Within DFT (LDA), cubic magnesium fluorosilicate (MgSiF6) [Fm-3m] is found to have an enthalpy of formation of -3.55 eV/atom.
cubic CaLaCuGa [F-43m] was studied in rVV10, where its enthalpy of formation equals -0.36 eV/atom.
Within DFT-r2SCAN, Sr2Ag4AlPbGe2 [C2] is found to have an enthalpy of formation of -0.32 eV/atom.
rhombohedral Al4PBiSb2 [R3m] was studied in DFT-HSE06 (remark: doubtful: it includes the strain energy of another functional's geometry), where its enthalpy of formation equals -0.26 eV/atom.
TaAgZn2 [P4mm] was studied in r²SCAN+SOC, where its enthalpy of formation equals 0.05 eV/atom.
Within PET-OMAD-S (machine-learned potential), cubic CaLiScIn [F-43m] is found to have an enthalpy of formation of -0.25 eV/atom.
Cd3Zn2SeS3Te [Cm] was studied in SevenNet-l3i5 (machine-learned potential), where its enthalpy of formation equals -0.62 eV/atom.
Within DFT-HSE06, TiPd2 [Immm] (remark: doubtful: it includes the strain energy of another functional's geometry) is found to have an enthalpy of formation of -0.79 eV/atom.
rhombohedral GeSc2Te4 [R3m] was studied in rVV10, where its enthalpy of formation equals -0.84 eV/atom.
Within DFT (LDA), orthorhombic Y2InSbO7 [Ama2] (remark: doubtful: it includes the strain energy of another functional's geometry) is found to have an enthalpy of formation of -2.90 eV/atom.
orthorhombic Ba3GeO [Imma] was studied in BEEF-vdW, where its enthalpy of formation equals -1.40 eV/atom.
hexagonal MoNi5 [P-62m] was studied in DFT (LDA), where its enthalpy of formation equals -0.10 eV/atom.